DFT results

GeSi3 in P-4m2
functional: DFT (r2SCAN)
closest Si–Si contact distance: 2.36 angstrom
shortest Ge–Si distance: 2.39 angstrom

CmHBr2 in P63/mmc
functional: r2SCAN+rVV10
nearest-neighbour distance d(Cm–H): 2.26 angstrom
nearest-neighbour distance d(Cm–Br): 2.98 angstrom

GaMoNb14 in P4/mmm
functional: DFT (r2SCAN)
shortest Nb–Mo distance: 2.81 angstrom
closest Nb–Nb contact distance: 2.82 angstrom
shortest Nb–Ga distance: 2.86 angstrom

Co2LaSi4Y in Amm2
functional: DFT (r2SCAN)
shortest Co–Si distance: 2.20 angstrom
shortest Y–Si distance: 3.02 angstrom
shortest La–Si distance: 3.09 angstrom

Ni2O6Pa in C2/m
functional: r2SCAN+U
shortest Ni–O distance: 1.84 angstrom
shortest Pa–O distance: 2.13 angstrom

Tl3PmY2S6 in C2/m
functional: r2SCAN+rVV10
shortest Y–S distance: 2.75 angstrom
shortest Pm–S distance: 2.81 angstrom
shortest Tl–S distance: 3.19 angstrom

TlSrScCl6 in P-31c
functional: r2SCAN+rVV10
shortest Sc–Cl distance: 2.50 angstrom
shortest Sr–Cl distance: 2.88 angstrom
shortest Tl–Cl distance: 3.15 angstrom

CCr2Mn in Cmcm
functional: DFT (r2SCAN)
shortest Cr–C distance: 2.07 angstrom
shortest Mn–C distance: 2.13 angstrom

C4H6N4O7 in P-1
functional: r2SCAN+rVV10
shortest H–N distance: 1.01 angstrom
shortest C–H distance: 1.09 angstrom
shortest O–N distance: 1.21 angstrom
shortest C–O distance: 1.24 angstrom
closest C–C contact distance: 1.49 angstrom

Ba2Ir3InSn4 in P-4m2
functional: DFT (r2SCAN)
shortest Ir–Sn distance: 2.67 angstrom
shortest In–Sn distance: 2.84 angstrom
shortest Ba–Sn distance: 3.54 angstrom

Ca4Ir in I41/amd
functional: DFT (r2SCAN)
shortest Ca–Ir distance: 2.80 angstrom

AlSc5 in Cm
functional: DFT (r2SCAN)
shortest Sc–Al distance: 2.98 angstrom
closest Sc–Sc contact distance: 3.05 angstrom

AlAs3Rb6 in P21/m
functional: r2SCAN+rVV10
shortest Al–As distance: 2.40 angstrom
closest Rb–Rb contact distance: 3.39 angstrom
shortest Rb–As distance: 3.44 angstrom

MgPd4PtSb in P4/mmm
functional: DFT (r2SCAN)
shortest Pd–Sb distance: 2.65 angstrom
shortest Mg–Pd distance: 2.79 angstrom
shortest Pd–Pt distance: 2.79 angstrom

CrGaIrMn in F-43m
functional: DFT (r2SCAN)
shortest Cr–Ga distance: 2.62 angstrom
shortest Cr–Mn distance: 2.62 angstrom
shortest Mn–Ir distance: 2.62 angstrom

C8H10O4 in P-1
functional: r2SCAN+rVV10
shortest C–H distance: 1.08 angstrom
shortest C–O distance: 1.22 angstrom